Computed values

AlN(0001) slab in which three of every four top aluminum atoms carry NH$_{2}$ and the fourth carries NH$_{3}$, reaction N-H* + HfCp2Cl2 → N-Hf(C5H5)Cl2* + CpH (with that N pulled off the surface, so that the unit has no bond to the surface; HfCp2Cl2 = dichlorobis(cyclopentadienyl)hafnium), supercell area of 1.00 nm² | r²SCAN+rVV10 (remark: a product has no bond to the surface, and might desorb; the polar slab has an unscreened field) | bond distance of the new Hf-N bond in the final state 1.99 angstrom